DFT results

When the reactant complex of the gas-phase reaction MoO2Br2 + Si(NH2)4 → MoO2(NHSi(NH2)3)Br + HBr (singlet; second reactant: a molecular model of an amino group; surface modeled: silicon nitride) is calculated with ωB97M-V//ωB97X-D3(BJ) (remark: not checked against measurements), the 298 K enthalpy referenced to the isolated reactants is -110.2 kJ/mol. We ran r2SCAN-D4//ωB97X-D3(BJ) on the product complex of the gas-phase ligand exchange Ga(CH3)3 + AlI3 → Ga(CH3)2I + Al(CH3)I2 (singlet) (remark: not checked against measurements) and found that its 298 K enthalpy referenced to the isolated reactants is -131.2 kJ/mol. We ran PW6B95-D3(BJ)//ωB97X-D3(BJ) on an intermediate of the gas-phase reaction Hf(N(CH3)2)4 + cyclo[NHSiH2NHSiH2] → Hf(NHSiH2NHSiH2N(CH3)2)(N(CH3)2)3 (singlet, with both the old and the new bonds; second reactant: a molecular model of a silazane ring of two Si; surface modeled: silicon nitride) (remark: not checked against measurements; a structure keeps a stray imaginary mode) and found that its 298 K enthalpy referenced to the isolated reactants is -86.5 kJ/mol. When the prereaction complex for the ligand exchange ScBr₃(g) + SiH₂Cl₂(g) → ScBr₂Cl(g) + SiH₂BrCl(g) (singlet spin state) is calculated with r2SCAN-D4//ωB97X-D3(BJ) (remark: not checked against measurements), the 298 K enthalpy referenced to the isolated reactants is -65.7 kJ/mol. When the product complex of the gas-phase reaction Hf(CH3O)(MeCp)2(CH3) + Si(NH2)4 → Hf(NHSi(NH2)3)(MeCp)2(CH3) + CH3OH (singlet; second reactant: a molecular model of an amino group; surface modeled: silicon nitride) is calculated with PW6B95-D3(BJ)//ωB97X-D3(BJ) (remark: not checked against measurements), the 298 K enthalpy referenced to the isolated reactants is 21.2 kJ/mol. We ran r2SCAN-D4//ωB97X-D3(BJ) on the reactant complex of the gas-phase oxidative addition Rh(MeCp) + SiH2Cl2 → Rh(SiH2Cl)(MeCp)Cl (triplet state) (remark: not checked against measurements) and found that its 298 K enthalpy referenced to the isolated reactants is -181.1 kJ/mol. When the reactant complex of the gas-phase abstraction Ru(Me-amd)2(CO)2 + H → Ru(CH3NC(CH2)NCH3)(Me-amd)(CO)2 + H2 (doublet; Me-amd: N,N'-dimethylacetamidinate) is calculated with r2SCAN-D4//ωB97X-D3(BJ) (remark: not checked against measurements), the 298 K enthalpy referenced to the isolated reactants is -3.5 kJ/mol. We ran PBE0-D3(BJ)//ωB97X-D3(BJ) on the MoO₂Br₂···Si(OOH)(OSiH₃)₃ precursor complex en route to MoO(OOSi(OSiH₃)₃)(OH)Br₂ in the gas phase (singlet; second reactant: a molecular model of a hydroperoxide; surface modeled: silica) (remark: not checked against measurements) and found that its 298 K enthalpy referenced to the isolated reactants is -45.7 kJ/mol. We ran ωB97M-V//ωB97X-D3(BJ) on the reactant complex of the gas-phase oxidative addition Rh(EtCp) + SiH2Cl2 → Rh(SiH2Cl)(EtCp)Cl (triplet state) (remark: not checked against measurements) and found that its 298 K enthalpy referenced to the isolated reactants is -127.7 kJ/mol. We ran PBE0-D3(BJ)//ωB97X-D3(BJ) on an intermediate in the gas-phase ligand-exchange reaction Ti(CH₃)Cl₃ + AlH₃ → TiH(CH₃)Cl₂ + AlH₂Cl (in the singlet state, with the new bonds and those yet to be cleaved) (remark: not checked against measurements) and found that its 298 K enthalpy referenced to the isolated reactants is -88.7 kJ/mol. When the post-reaction complex of the ligand exchange TaI₅ + Al(C₂H₅)₃ → Ta(C₂H₅)I₄ + Al(C₂H₅)₂I in the gas phase (singlet spin state) is calculated with ωB97M-V//ωB97X-D3(BJ) (remark: not checked against measurements), the 298 K enthalpy referenced to the isolated reactants is -123.0 kJ/mol. We ran ωB97M-V//ωB97X-D3(BJ) on an intermediate species in the formation of MoH(O)(BH₂O)Cl₂ from MoO₂Cl₂ and BH₃ by gas-phase addition (in the singlet state, with the new bonds and those yet to be cleaved) (remark: not checked against measurements) and found that its 298 K enthalpy referenced to the isolated reactants is -72.0 kJ/mol.